Calculated properties

Q: What does rev-vdW-DF2 give for the decomposition of adsorbed Rh(hfac)(CO) to adsorbed Rh(CO) and adsorbed hexafluoroacetylacetonate on Rh(100) (hfac: hexafluoroacetylacetonate) (remark: this method missed its lab check)?
A: The E_a from the adsorbed reactant is 1.20 eV.